Computed values

Within HSE, neutral V_{Sc} in ScRhNi₄ (F-43m) (24-atom cell, from the pure elements) (remark: doubtful: it includes the strain energy of another functional's geometry) is found to have a formation energy of 3.2 eV.

A neutral Ru-on-Al antisite in Hf6RuAl2 (P-62m) (27-atom cell, from the pure elements) was studied in DFT-LDA (remark: doubtful: it includes the strain energy of another functional's geometry), where its formation energy equals 0.7 eV.

Neutral V_{O} in CuAl₂O₄ spinel (28-atom cell, from the pure elements) was studied in N12 (remark: doubtful: it includes the strain energy of another functional's geometry), where its formation energy equals 2.7 eV.

Neutral Ag_{Ge} in Ag₂PbGeS₄ (Ama2) (32-atom cell, from the pure elements) was studied in AM05 (remark: doubtful: it includes the strain energy of another functional's geometry), where its formation energy equals 3.1 eV.

Within MACE-MPA-0 (machine-learned potential), neutral Al_{Co} in TaCoAl₂ (P4/mmm) (32-atom cell, from the pure elements) is found to have a formation energy of 1.9 eV.

Neutral V_{Rh} (14-fold site) in Rh₃CuAl₂ (P4/mmm) (24-atom cell, from the pure elements) was studied in r²SCAN, where its formation energy equals 2.2 eV.

Neutral Geᵢ in Mn₂CrGeS₆ (R3) (30-atom cell, from the pure elements) was studied in GGA-PBEsol, where its formation energy equals 1.8 eV.

Neutral V_{Sc} (14-fold site) in Sc₄Cu₂GaAl (R-3m) (32-atom cell, from the pure elements) was studied in GGA-PBEsol, where its formation energy equals 2.3 eV.

Neutral Oᵢ in VNi₁₄Ge (P4/mmm) (32-atom cell, from the pure elements) was studied in r²SCAN+rVV10 (remark: doubtful: it includes the strain energy of another functional's geometry), where its formation energy equals 0.0 eV.

Neutral Li_{Ti} (site 3 of 3) in LiTi₃O₆ (R3) (40-atom cell, from the pure elements) was studied in GGA-PBEsol, where its formation energy equals 0.8 eV.

A neutral As vacancy in CaAsP2 (P-1) (32-atom cell, from the pure elements) was studied in GGA-PBEsol, where its formation energy equals 1.0 eV.

Neutral S_{Ti} in a sheet of TiS₃ (32-atom cell, Ti-rich) was studied in SevenNet-0 (machine-learned potential), where its formation energy equals 7.0 eV.

Within r²SCAN, a neutral In-on-Sb antisite (site 3 of 6) in In3Ga4AsSb6 (Cm) (42-atom cell, from the pure elements) (remark: doubtful) is found to have a formation energy of 1.4 eV.

Neutral Fe_{Ga} in FeGaAl (I4mm) (27-atom cell, from the pure elements) was studied in SevenNet-0 (machine-learned potential), where its formation energy equals -0.1 eV.

Within r²SCAN+D3(BJ), neutral V_{O} (site 2 of 2) in La₂IrRhP₂O₂ (P-4m2) (32-atom cell, from the pure elements) is found to have a formation energy of 5.7 eV.

Within AM05, neutral V_{Al} (site 1 of 5) in ordered AlAs₀.₄Sb₀.₆ (R3m) (40-atom cell, from the pure elements) (remark: doubtful: it includes the strain energy of another functional's geometry) is found to have a formation energy of 2.1 eV.

Within SevenNet-0 (machine-learned potential), neutral Hf_{Pt} in Hf₂Co₂Pt₂ZnAl (P-4m2) (32-atom cell, from the pure elements) is found to have a formation energy of 1.9 eV.

Within r²SCAN+rVV10, neutral Hᵢ in La₃MnGaS₇ (P6₃) (24-atom cell, from the pure elements) (remark: not the ground state) is found to have a formation energy of 1.8 eV.

Within vdW-DF, a neutral Zn vacancy (site 1 of 2) in Zr5TiZn4 (P4/mmm) (40-atom cell, from the pure elements) (remark: doubtful: it includes the strain energy of another functional's geometry) is found to have a formation energy of 1.3 eV.

Within r²SCAN, neutral Hᵢ in LaPO₄ (P2₁/c) (24-atom cell, from the pure elements) is found to have a formation energy of 3.5 eV.

Neutral V_{Pt} (next to 1 S and 5 Se) in SnPt₃S₃Se₅ (Pm) (24-atom cell, from the pure elements) was studied in HSE06+D3(BJ) (remark: doubtful: it includes the strain energy of another functional's geometry), where its formation energy equals 4.1 eV.

Neutral V_{Co} in Mg₂CoZn₃ (R-3m) (24-atom cell, from the pure elements) was studied in r²SCAN, where its formation energy equals 0.7 eV.

A neutral In vacancy in Sc2InN3 (P2/m) (24-atom cell, from the pure elements) was studied in GGA-PBEsol (remark: doubtful), where its formation energy equals 4.9 eV.

Neutral V_{N} in Ba₂RuN₂ (I4/mmm) (25-atom cell, from the pure elements) was studied in r²SCAN, where its formation energy equals 2.6 eV.

Within r²SCAN, neutral V_{In} (site 3 of 3) in In₃GaAl₄Sb₈ (Pm) (32-atom cell, from the pure elements) is found to have a formation energy of 2.7 eV.

Neutral V_{Mg} (site 1 of 2) in Mg₂Cu (Fddd) (36-atom cell, Cu-rich) was studied in GGA-PBEsol, where its formation energy equals 1.2 eV.

A neutral O vacancy (next to 1 Al and 1 Si) in Ca3Al3Si2TaO14 (P321) (46-atom cell, from the pure elements) was studied in SevenNet-0 (machine-learned potential), where its formation energy equals 6.2 eV.

Neutral V_{S} in ordered Mg₀.₅Zn₀.₅S (P-4m2) (under +1.5% of biaxial strain in the (001) plane, 32-atom cell, from the pure elements) was studied in MACE-MPA-0 (machine-learned potential), where its formation energy equals 4.1 eV.

Neutral Ge_{Mn} in YCuMnGe₂ (I-4m2) (25-atom cell, from the pure elements) was studied in HSE (remark: doubtful: it includes the strain energy of another functional's geometry), where its formation energy equals 1.8 eV.

Within DFT-LDA, neutral Teᵢ in K₂Cd₂STe₂ (C2/m) (28-atom cell, from the pure elements) (remark: doubtful: it includes the strain energy of another functional's geometry) is found to have a formation energy of 0.6 eV.

Neutral V_{Ga} (next to 4 Sb) in Ga₃PSb₂ (P3m1) (24-atom cell, from the pure elements) was studied in DFT-LDA (remark: doubtful: it includes the strain energy of another functional's geometry), where its formation energy equals 1.9 eV.

Neutral V_{Cu} (6-fold site) in Y₃Cu₇Zn₂ (C2/m) (36-atom cell, from the pure elements) was studied in HSE (remark: doubtful: it includes the strain energy of another functional's geometry), where its formation energy equals 1.5 eV.